Relaxed structures from a DFT study of RuF5 adsorbed on Ru(0001) precovered with 5.9 CH3 per nm²

They can include metastable forms and reference structures, such as a clean host or a free molecule. Learned potentials proposed many of the starting structures, and made any amorphous part.

A slab (C6F5H18Ru65), relaxed in rev-vdW-DF2 with the first 32 atoms held:
94
Lattice="10.8425 0 0 -5.4212 9.3898 0 0 0 22.5" pbc="T T F"
Ru 0 1.565 6
Ru 2.711 1.565 6
Ru 5.421 1.565 6
Ru 8.132 1.565 6
Ru -1.355 3.912 6
Ru 1.355 3.912 6
Ru 4.066 3.912 6
Ru 6.777 3.912 6
Ru -2.711 6.26 6
Ru 0 6.26 6
Ru 2.711 6.26 6
Ru 5.421 6.26 6
Ru -4.066 8.607 6
Ru -1.355 8.607 6
Ru 1.355 8.607 6
Ru 4.066 8.607 6
Ru 1.355 0.783 8.138
Ru 4.066 0.783 8.138
Ru 6.777 0.783 8.138
Ru 9.487 0.783 8.138
Ru 0 3.13 8.138
Ru 2.711 3.13 8.138
Ru 5.421 3.13 8.138
Ru 8.132 3.13 8.138
Ru -1.355 5.477 8.138
Ru 1.355 5.477 8.138
Ru 4.066 5.477 8.138
Ru 6.777 5.477 8.138
Ru -2.711 7.825 8.138
Ru 0 7.825 8.138
Ru 2.711 7.825 8.138
Ru 5.421 7.825 8.138
Ru 6.787 3.908 10.237
Ru -1.347 8.608 10.241
Ru 4.069 8.612 10.236
Ru 0.006 1.557 10.299
Ru 2.707 1.551 10.274
Ru 5.447 1.554 10.277
Ru 8.148 1.569 10.31
Ru -1.356 3.913 10.299
Ru 1.347 3.903 10.286
Ru 4.062 3.92 10.265
Ru 2.724 6.244 10.265
Ru 5.411 6.249 10.259
Ru -2.688 6.252 10.252
Ru -0.01 6.257 10.273
Ru -4.059 8.62 10.255
Ru 1.361 8.625 10.279
Ru 4.085 0.814 12.319
Ru 2.748 3.104 12.325
Ru 5.362 3.122 12.297
Ru 1.355 5.518 12.321
Ru 6.782 5.522 12.293
Ru -2.731 7.81 12.307
Ru 0.036 7.821 12.323
Ru 2.677 7.769 12.299
Ru 5.459 7.804 12.297
Ru 9.565 0.692 12.372
Ru 1.371 0.777 12.38
Ru 6.764 0.773 12.404
Ru -0.039 3.107 12.38
Ru 8.098 3.244 12.374
Ru -1.35 5.491 12.382
Ru 4.064 5.473 12.377
C 4.177 2.33 14.026
C 6.774 7.042 14.007
C 1.393 7.15 14.027
H 4.199 1.278 14.421
Ru 8.414 1.725 14.409
F -0.637 2.762 14.407
F 7.406 3.461 14.433
H -3.169 7.562 14.424
H 0.492 7.698 14.419
F 3.993 9.375 14.436
F 6.672 0.723 14.528
C 1.466 0.82 14.515
H 3.278 2.812 14.478
H 5.069 2.816 14.49
C 4.061 5.482 14.521
C -1.27 5.558 14.518
H 6.789 6.019 14.454
H 1.358 6.133 14.483
H 5.894 7.566 14.453
H 2.257 7.683 14.489
H 0.578 0.321 14.915
H 2.371 0.314 14.881
H 1.453 1.855 14.879
H -2.146 5.036 14.917
H -0.38 5.029 14.88
H 3.169 4.967 14.907
H 4.951 4.966 14.909
H 4.058 6.51 14.911
H -1.256 6.593 14.887
F 8.545 1.798 16.305

A slab (C6F5H18Ru65), relaxed in rev-vdW-DF2 with the first 32 atoms held:
94
Lattice="10.8425 0 0 -5.4212 9.3898 0 0 0 22.5" pbc="T T F"
Ru 0 1.565 6
Ru 2.711 1.565 6
Ru 5.421 1.565 6
Ru 8.132 1.565 6
Ru -1.355 3.912 6
Ru 1.355 3.912 6
Ru 4.066 3.912 6
Ru 6.777 3.912 6
Ru -2.711 6.26 6
Ru 0 6.26 6
Ru 2.711 6.26 6
Ru 5.421 6.26 6
Ru -4.066 8.607 6
Ru -1.355 8.607 6
Ru 1.355 8.607 6
Ru 4.066 8.607 6
Ru 1.355 0.783 8.138
Ru 4.066 0.783 8.138
Ru 6.777 0.783 8.138
Ru 9.487 0.783 8.138
Ru 0 3.13 8.138
Ru 2.711 3.13 8.138
Ru 5.421 3.13 8.138
Ru 8.132 3.13 8.138
Ru -1.355 5.477 8.138
Ru 1.355 5.477 8.138
Ru 4.066 5.477 8.138
Ru 6.777 5.477 8.138
Ru -2.711 7.825 8.138
Ru 0 7.825 8.138
Ru 2.711 7.825 8.138
Ru 5.421 7.825 8.138
Ru 0 1.561 10.241
Ru -1.358 3.906 10.241
Ru 1.362 3.921 10.25
Ru 6.784 3.913 10.248
Ru -0.004 6.256 10.235
Ru 2.726 1.549 10.26
Ru 8.145 1.549 10.28
Ru 5.421 1.554 10.278
Ru 4.077 3.918 10.254
Ru -2.715 6.268 10.267
Ru 2.73 6.255 10.258
Ru 5.413 6.273 10.285
Ru -4.064 8.598 10.285
Ru -1.361 8.607 10.254
Ru 1.369 8.608 10.294
Ru 4.06 8.608 10.319
Ru 1.365 0.829 12.309
Ru 6.771 0.788 12.346
Ru 0.05 3.126 12.288
Ru 2.673 3.113 12.298
Ru 5.457 3.145 12.312
Ru 8.11 3.165 12.312
Ru 6.781 5.449 12.327
Ru -1.332 5.486 12.318
Ru 1.318 5.497 12.306
Ru -0.039 7.766 12.309
Ru 4.075 0.78 12.359
Ru 9.488 0.901 12.399
Ru 4.046 5.411 12.364
Ru -2.739 7.81 12.375
Ru 2.631 7.77 12.417
Ru 5.415 7.829 12.376
C 1.39 2.447 14.031
C 6.936 3.825 14.075
C -0.074 6.15 14.051
F 7.042 0.73 14.449
C 4.205 0.911 14.488
H 1.315 1.414 14.453
F 9.703 1.463 14.47
H 2.29 2.911 14.497
H 0.507 2.987 14.454
H 6.085 3.225 14.465
H 7.84 3.347 14.529
H 6.848 4.838 14.527
C 3.951 5.115 14.494
H 0.814 5.621 14.47
H -0.969 5.652 14.502
H -0.034 7.178 14.483
F 2.34 7.403 14.494
C -2.962 7.664 14.5
F 5.112 8.062 14.479
Ru 3.368 9.086 14.474
H 4.536 1.903 14.828
H 4.316 4.142 14.845
H -3.45 6.74 14.841
H 4.929 0.177 14.863
H 3.222 0.704 14.921
H 2.927 5.253 14.864
H 4.571 5.919 14.915
H -1.963 7.727 14.946
H -3.572 8.498 14.867
F 3.295 9.164 16.38

A slab (C6F5H18Ru65), relaxed in rev-vdW-DF2 with the first 32 atoms held:
94
Lattice="10.8425 0 0 -5.4212 9.3898 0 0 0 22.5" pbc="T T F"
Ru 0 1.565 6
Ru 2.711 1.565 6
Ru 5.421 1.565 6
Ru 8.132 1.565 6
Ru -1.355 3.912 6
Ru 1.355 3.912 6
Ru 4.066 3.912 6
Ru 6.777 3.912 6
Ru -2.711 6.26 6
Ru 0 6.26 6
Ru 2.711 6.26 6
Ru 5.421 6.26 6
Ru -4.066 8.607 6
Ru -1.355 8.607 6
Ru 1.355 8.607 6
Ru 4.066 8.607 6
Ru 1.355 0.783 8.138
Ru 4.066 0.783 8.138
Ru 6.777 0.783 8.138
Ru 9.487 0.783 8.138
Ru 0 3.13 8.138
Ru 2.711 3.13 8.138
Ru 5.421 3.13 8.138
Ru 8.132 3.13 8.138
Ru -1.355 5.477 8.138
Ru 1.355 5.477 8.138
Ru 4.066 5.477 8.138
Ru 6.777 5.477 8.138
Ru -2.711 7.825 8.138
Ru 0 7.825 8.138
Ru 2.711 7.825 8.138
Ru 5.421 7.825 8.138
Ru 1.357 3.912 10.25
Ru -0.006 6.261 10.236
Ru 2.708 6.25 10.243
Ru -0.008 1.557 10.256
Ru 2.731 1.562 10.264
Ru 5.431 1.573 10.264
Ru 8.128 1.571 10.291
Ru -1.369 3.904 10.259
Ru 4.097 3.901 10.27
Ru 6.78 3.899 10.268
Ru -2.713 6.267 10.261
Ru 5.415 6.287 10.277
Ru -4.069 8.597 10.29
Ru -1.365 8.602 10.272
Ru 1.37 8.605 10.286
Ru 4.058 8.606 10.311
Ru 1.392 0.833 12.304
Ru 4.097 0.817 12.322
Ru 6.805 0.764 12.341
Ru 0.03 3.124 12.294
Ru 2.651 3.126 12.3
Ru 4.058 5.438 12.299
Ru -1.332 5.495 12.32
Ru 1.308 5.493 12.293
Ru 6.737 5.478 12.301
Ru -0.01 7.782 12.316
Ru 9.486 0.89 12.394
Ru 8.16 3.183 12.376
Ru 2.63 7.739 12.365
Ru -2.715 7.846 12.378
Ru 5.431 7.836 12.393
Ru 5.366 3.153 12.521
C 1.418 2.477 14.049
C 5.4 4.785 14.048
C -0.015 6.197 14.045
H 4.258 0.878 14.25
C 4.743 1.925 14.242
H 6.237 5.546 14.226
H 4.464 5.377 14.317
F 7.204 0.388 14.42
H 0.474 2.943 14.427
F 2.646 7.034 14.449
Ru 3.594 8.785 14.432
F 9.916 1.152 14.471
H 1.432 1.451 14.487
H 2.231 3.053 14.542
C 8.286 3.473 14.504
H 0.868 5.648 14.457
H -0.917 5.742 14.515
H 0.077 7.228 14.469
F 5.336 7.794 14.517
C -2.697 7.978 14.527
H 5.676 1.738 14.79
H 4.06 2.514 14.866
H 7.661 2.676 14.932
H -1.535 3.323 14.873
H 5.528 4.099 14.896
H 7.932 4.452 14.852
H -2.987 7.001 14.94
H -1.705 8.242 14.915
H -3.429 8.713 14.885
F 3.422 8.827 16.329

A slab (C6F5H18Ru65), relaxed in rev-vdW-DF2 with the first 32 atoms held:
94
Lattice="10.8425 0 0 -5.4212 9.3898 0 0 0 22.5" pbc="T T F"
Ru 0 1.565 6
Ru 2.711 1.565 6
Ru 5.421 1.565 6
Ru 8.132 1.565 6
Ru -1.355 3.912 6
Ru 1.355 3.912 6
Ru 4.066 3.912 6
Ru 6.777 3.912 6
Ru -2.711 6.26 6
Ru 0 6.26 6
Ru 2.711 6.26 6
Ru 5.421 6.26 6
Ru -4.066 8.607 6
Ru -1.355 8.607 6
Ru 1.355 8.607 6
Ru 4.066 8.607 6
Ru 1.355 0.783 8.138
Ru 4.066 0.783 8.138
Ru 6.777 0.783 8.138
Ru 9.487 0.783 8.138
Ru 0 3.13 8.138
Ru 2.711 3.13 8.138
Ru 5.421 3.13 8.138
Ru 8.132 3.13 8.138
Ru -1.355 5.477 8.138
Ru 1.355 5.477 8.138
Ru 4.066 5.477 8.138
Ru 6.777 5.477 8.138
Ru -2.711 7.825 8.138
Ru 0 7.825 8.138
Ru 2.711 7.825 8.138
Ru 5.421 7.825 8.138
Ru 4.077 3.909 10.245
Ru -0.002 6.256 10.238
Ru 2.707 6.255 10.231
Ru -0.007 1.556 10.254
Ru 2.735 1.552 10.26
Ru 5.424 1.556 10.281
Ru 8.14 1.56 10.291
Ru -1.365 3.904 10.253
Ru 1.367 3.914 10.251
Ru 6.793 3.903 10.271
Ru -2.712 6.268 10.262
Ru 5.412 6.283 10.282
Ru -4.066 8.594 10.293
Ru -1.361 8.611 10.264
Ru 1.371 8.61 10.29
Ru 4.056 8.605 10.315
Ru 1.397 0.829 12.307
Ru 0.048 3.121 12.292
Ru 2.674 3.11 12.308
Ru 5.416 3.167 12.318
Ru 4.079 5.419 12.305
Ru -1.321 5.488 12.318
Ru 1.325 5.486 12.298
Ru 6.731 5.478 12.309
Ru -0.015 7.775 12.316
Ru 4.1 0.795 12.374
Ru 6.793 0.775 12.358
Ru 9.495 0.89 12.399
Ru 8.165 3.186 12.361
Ru 2.633 7.745 12.374
Ru -2.723 7.81 12.383
Ru 5.43 7.826 12.396
C 1.445 2.459 14.038
C -0.001 6.168 14.048
C 5.281 4.758 14.053
F 7.208 0.467 14.421
H 0.892 5.626 14.45
F 2.611 7.07 14.45
Ru 3.568 8.813 14.438
C 4.326 0.937 14.5
F 9.921 1.165 14.473
H 1.4 1.422 14.451
H 2.33 2.947 14.516
H 0.548 2.978 14.455
C 8.221 3.47 14.487
H 5.362 3.744 14.508
H 4.369 5.234 14.497
H 6.128 5.352 14.463
H -0.892 5.693 14.517
H 0.081 7.194 14.481
C -2.811 7.685 14.519
F 5.276 7.777 14.515
H 4.705 1.909 14.844
H 7.953 4.478 14.831
H 5.029 0.174 14.858
H 3.342 0.763 14.948
H 7.503 2.738 14.89
H -1.631 3.216 14.882
H -3.186 6.716 14.874
H -1.812 7.851 14.932
H -3.489 8.459 14.898
F 3.389 8.864 16.332

A slab (C6F5H18Ru65), relaxed in rev-vdW-DF2 with the first 32 atoms held:
94
Lattice="10.8425 0 0 -5.4212 9.3898 0 0 0 22.5" pbc="T T F"
Ru 0 1.565 6
Ru 2.711 1.565 6
Ru 5.421 1.565 6
Ru 8.132 1.565 6
Ru -1.355 3.912 6
Ru 1.355 3.912 6
Ru 4.066 3.912 6
Ru 6.777 3.912 6
Ru -2.711 6.26 6
Ru 0 6.26 6
Ru 2.711 6.26 6
Ru 5.421 6.26 6
Ru -4.066 8.607 6
Ru -1.355 8.607 6
Ru 1.355 8.607 6
Ru 4.066 8.607 6
Ru 1.355 0.783 8.138
Ru 4.066 0.783 8.138
Ru 6.777 0.783 8.138
Ru 9.487 0.783 8.138
Ru 0 3.13 8.138
Ru 2.711 3.13 8.138
Ru 5.421 3.13 8.138
Ru 8.132 3.13 8.138
Ru -1.355 5.477 8.138
Ru 1.355 5.477 8.138
Ru 4.066 5.477 8.138
Ru 6.777 5.477 8.138
Ru -2.711 7.825 8.138
Ru 0 7.825 8.138
Ru 2.711 7.825 8.138
Ru 5.421 7.825 8.138
Ru 4.077 3.909 10.244
Ru -0.002 6.257 10.238
Ru 2.708 6.255 10.231
Ru -0.007 1.556 10.254
Ru 2.736 1.553 10.259
Ru 5.425 1.557 10.281
Ru 8.14 1.56 10.291
Ru -1.365 3.904 10.254
Ru 1.367 3.914 10.251
Ru 6.793 3.903 10.271
Ru -2.712 6.268 10.262
Ru 5.412 6.284 10.282
Ru -4.066 8.595 10.293
Ru -1.361 8.611 10.264
Ru 1.371 8.61 10.29
Ru 4.057 8.605 10.316
Ru 1.397 0.829 12.307
Ru 0.049 3.121 12.291
Ru 2.674 3.111 12.308
Ru 5.416 3.167 12.319
Ru 4.078 5.419 12.305
Ru -1.322 5.489 12.318
Ru 1.325 5.485 12.298
Ru 6.732 5.478 12.308
Ru -0.015 7.775 12.317
Ru 4.1 0.795 12.373
Ru 6.793 0.775 12.358
Ru 9.495 0.89 12.399
Ru 8.165 3.187 12.361
Ru 2.633 7.745 12.374
Ru -2.724 7.81 12.382
Ru 5.43 7.826 12.396
C 1.447 2.459 14.038
C -0.001 6.167 14.049
C 5.282 4.753 14.053
F 7.21 0.468 14.42
H 1.401 1.42 14.447
F 2.614 7.068 14.449
Ru 3.568 8.812 14.437
C 4.328 0.93 14.499
F 9.92 1.165 14.474
H 2.331 2.943 14.521
H 0.549 2.976 14.454
C 8.225 3.474 14.487
H 5.364 3.741 14.51
H 4.37 5.231 14.497
H 6.13 5.349 14.46
H 0.892 5.625 14.45
H -0.891 5.692 14.521
H 0.081 7.193 14.481
C -2.813 7.681 14.517
F 5.276 7.775 14.515
H 4.713 1.899 14.848
H 7.954 4.482 14.829
H 5.026 0.162 14.855
H 3.342 0.759 14.944
H 7.51 2.741 14.891
H -1.627 3.224 14.882
H -3.192 6.712 14.869
H -1.814 7.843 14.933
H -3.49 8.455 14.898
F 3.388 8.863 16.331
